r2SCAN+rVV10 on rescaled rev-vdW-DF2 geometries run on substitutional F at the Co site 3.0 Å below the Co/Si-terminated CoSi(100) surface, off-site relaxation of F (remark: the same calculation in rev-vdW-DF2 missed its lab check on pure metals; the slab may have a lower magnetic state) finished: energy change on moving the impurity to this site from an equivalent site 4.3 Å below the surface = -0.71 eV
HSE06 on r2SCAN geometries run on cubic SiC [F-43m], Ge substituting for Si at the (111) coherent twin boundary, rotational twin, charge state 0 (remark: not checked against measurements) finished: segregation energy at the site closest to the fault plane (negative = bound) = -0.018 eV
r2SCAN run on MoSi2 [I4/mmm], Co on Mo's site at the stacking fault on (110), with a shift of 1/4[1-11] (remark: not checked against measurements) finished: segregation energy at the site closest to the fault plane (negative = bound) = 0.324 eV, segregation energy at the lowest-energy site near the fault (negative = bound) = -0.024 eV
r2SCAN run on cubic Pt [Fm-3m], substitutional Pd on the Pt site at the (111) intrinsic stacking fault (remark: not checked against measurements) finished: segregation energy at the site closest to the fault plane (negative = bound) = -0.008 eV, segregation energy at the lowest-energy site near the fault (negative = bound) = -0.017 eV
r2SCAN (VASP) run on Ge [Fd-3m], B on Ge's site at the extrinsic stacking fault on (111), charge -1 (remark: not checked against measurements) finished: segregation energy at the site closest to the fault plane (negative = bound) = 0.024 eV, segregation energy at the lowest-energy site near the fault (negative = bound) = 0.020 eV
r2SCAN run on W [Im-3m], Pd on W's site at the top of the slip by 1/2[1-11] on (110) (remark: not checked against measurements; the reference site may not be converged) finished: segregation energy at the site closest to the fault plane (negative = bound) = -1.169 eV, change in fault energy per 1% of sites, estimated for a dilute random solid solution = -64.7 mJ/m²
PBEsol on rescaled r2SCAN geometries (VASP) run on cubic Al [Fm-3m], substitutional Ti on the Al site at the (111) intrinsic stacking fault (remark: not checked against measurements; the reference site may not be converged) finished: segregation energy at the site closest to the fault plane (negative = bound) = -0.052 eV
r2SCAN run on cubic Cu [Fm-3m], Cu-site Sb at the energy barrier top for 1/6[11-2] shear on (111) (remark: not checked against measurements) finished: segregation energy at the site closest to the fault plane (negative = bound) = -0.172 eV, change in fault energy per 1% of sites, estimated for a dilute random solid solution = -9.9 mJ/m²
RPBE on rescaled rev-vdW-DF2 geometries run on Pt_Si in IrSi(011) (Si termination, depth 2.7 Å), lattice parameters b < a < c (remark: the same calculation in rev-vdW-DF2 missed its lab check on pure metals; reference state: a whole plane shifted sideways, so it may depend on the slab's size) finished: energy change on moving the impurity to this site from an equivalent site 4.5 Å below the surface = 0.14 eV
HSE06 on r2SCAN geometries (VASP) run on GaAs [F-43m], Zr on Ga's site at the intrinsic stacking fault on (111), charge +1 (remark: not checked against measurements; uncertain by about 0.005 eV from the potential step across the fault) finished: dopant segregation energy at the site closest to the fault plane, taken from the side of the polar fault with the lower dopant energy, negative values meaning segregation is favored = -0.155 eV
RPBE on r2SCAN geometries run on cubic Ta [Im-3m], Ta-site Ir at the energy barrier top for 1/2[1-11] shear on (110) (remark: not checked against measurements) finished: segregation energy at the site closest to the fault plane (negative = bound) = 0.218 eV, segregation energy at the lowest-energy site near the fault (negative = bound) = 0.020 eV
r2SCAN (VASP) run on GaP [F-43m], Ti on Ga's site at the intrinsic stacking fault on (111), charge +1 (remark: not checked against measurements; uncertain by about 0.005 eV from the potential step across the fault) finished: dopant segregation energy at the site closest to the fault plane, taken from the side of the polar fault with the lower dopant energy, negative values meaning segregation is favored = -0.081 eV
r2SCAN run on cubic Mo [Im-3m], Mo-site Zn at the energy barrier top for 1/2[11-1] shear on (112) (remark: not checked against measurements) finished: segregation energy at the site closest to the fault plane (negative = bound) = -0.659 eV
RPBE on r2SCAN geometries run on hexagonal Re [P63/mmc], Hf_Re at the (0001) I2 stacking fault (remark: not checked against measurements) finished: segregation energy at the site closest to the fault plane (negative = bound) = -0.647 eV
r2SCAN+rVV10 on rescaled rev-vdW-DF2 geometries run on substitutional Sb at a top-layer Ni site of the Ni-terminated δ-Ni2Si(100) surface, lattice parameters b < a < c (remark: the same calculation in rev-vdW-DF2 missed its lab check on pure metals; reference state: run without spin, though it may be magnetic) finished: energy change on moving the impurity to this site from an equivalent site 4.4 Å below the surface = -4.63 eV
r2SCAN run on hexagonal Ru [P63/mmc], Ir substituting for Ru at the (10-12) coherent twin boundary (remark: not checked against measurements) finished: segregation energy E_seg at the fault-plane site with the smaller atomic volume, negative if segregation is favourable = 0.070 eV, segregation energy at the lowest-energy site near the fault (negative = bound) = 0.016 eV